First-principles data

PET-OMAD-S (machine-learned potential) predicts that Ca2 Pt1 Sn1 (P4/mmm, No. 123) has an elastic constant C44 of 36.24 GPa, a Poisson's ratio (Hill average) of 0.258, a longitudinal speed of sound in a polycrystal of 3.574 km/s, a transverse speed of sound in a polycrystal of 2.043 km/s and an elastic Debye temperature of 236.1 K. r2SCAN+D3(BJ)-ATM predicts that Cu1 Ge2 Pd1 Sc1 (I4̄m2, No. 119) ((001) biaxial strain, ε = -1.2%) has a volume of 16 Å³/atom. HSEsol predicts that Au1 Ni4 (R3̄m, No. 166) (remark: doubtful: the cell isn't fully relaxed) has a volume of 12 Å³/atom. PET-OMAD-S (machine-learned potential) predicts that Ag2HgGeS2Te2 (Fmm2) (on the lattice of Ag2HgSnS2Te2) has a lowest optical phonon at the zone centre (negative if imaginary) of 16.78 cm⁻¹. r2SCAN predicts that rock-salt ZnO (Fm-3m) (+1% uniaxial strain along [001]) has a lowest optical phonon at the zone centre (negative if imaginary) of 205.0 cm⁻¹. PBEsol predicts that Co1 Fe2 Ni2 Pt1 (P4mm, No. 99) (remark: without LO-TO splitting) has a top optical phonon of 285 cm-1. PBEsol predicts that Al1 C2 Hf4 Si1 (P6̄m2, No. 187) (constrained to the Ti₄AlSiC₂ lattice) has a density of states within about 0.2 eV of the Fermi level of 0.328 states/eV per atom. r2SCAN predicts that Cd3 Sn1 Zn2 (P4/mmm, No. 123) (remark: doubtful) has a density of states within about 0.2 eV of the Fermi level of 0.367 states/eV per atom. OFR2 gives Ba1 F3 Fr1 (Pm3̄m, No. 221) a volume of 25 Å³/atom. SevenNet-l3i5 (machine-learned potential) predicts that Al2 Ca1 Mg1 (Fm3̄m, No. 225) (remark: without LO-TO splitting) has a top optical phonon of 272 cm-1. PBEsol gives In1 N5 Sc4 (I4/m, No. 87) a mean electron mass of 0.56 m_e. r2SCAN+D3(BJ) predicts that Au2BrI (P42cm) has a mean electron mass of 0.50 m_e. r2SCAN+rVV10 predicts that S3 Se1 Sn2 (C2, No. 5) (remark: doubtful: it relaxed to a cell whose proportions differ from the given one's by over 8%) has an energy of mixing from SnSe2 and SnS2 in the I-42d structure of 2.011 meV/atom. PBEsol gives In4 Ni1 (Pm3̄m, No. 221) a lowest optical phonon at the zone centre (negative if imaginary) of 39.51 cm⁻¹. PBEsol predicts that Br1 Ca2 Cl1 O2 Zn1 (I4mm, No. 107) (constrained to the Sr₂ZnO₂ClBr lattice) has a lowest optical phonon at the zone centre (negative if imaginary) of 64.02 cm⁻¹, a mean electronic relative permittivity of 3.933, a long-wavelength refractive index (mean over directions) of 1.983 and a birefringence (extraordinary less ordinary index) of -0.018. PBEsol predicts that ZnHgO2 (C2/c) (-1.5% biaxial strain in the (001) plane) has a theoretical band gap of 0.9 eV. PBEsol gives As2 Lu1 Na1 O7 (C2, No. 5) (constrained to the NaScAs₂O₇ lattice) a theoretical smallest direct gap of 3.694 eV. HSE06 gives In4AlGaAs4Sb2 (P1) an energy of formation of -0.3 eV/atom. AM05 predicts that Ba2 Pd1 Sr2 (P4/mmm, No. 123) has a density of states within about 0.2 eV of the Fermi level of 0.613 states/eV per atom. PBEsol predicts that Cu6 S4 Se4 Sn1 Te1 (Imm2, No. 44) has a density of states within about 0.4 eV of the Fermi level of 0.374 states/eV per atom. r2SCAN+D3(BJ) gives Zr3SeTe5 (P3m1) (remark: without LO-TO splitting) a top optical phonon of 234 cm-1. PET-OMat-S (machine-learned potential) gives Cd1 Hg1 S3 Se1 Zn2 (Amm2, No. 38) ((100) biaxial strain, ε = +2.25%) a volume of 25 Å³/atom. HSE06 predicts that SrCaO2 (P4/mmm) (at 8 GPa) has a theoretical band gap of 4.9 eV. LDA predicts that Mg1 Sn5 (P6̄2m, No. 189) (uniaxially strained by +2.25% along [0001]) has a density of states within about 0.2 eV of the Fermi level of 0.492 states/eV per atom and a uniaxial stress, positive in tension of 1.602 GPa.